{"compound": "RbAgF2", "space_group": "R-3m", "method": "BEEF-vdW", "remark": "without LO-TO splitting", "highest optical phonon frequency at Γ [1/cm]": 421}
{"compound": "Zn2PbO4", "space_group": "Cmmm", "method": "GGA-PBEsol", "remark": "without LO-TO splitting", "highest optical phonon frequency at Γ [1/cm]": 559}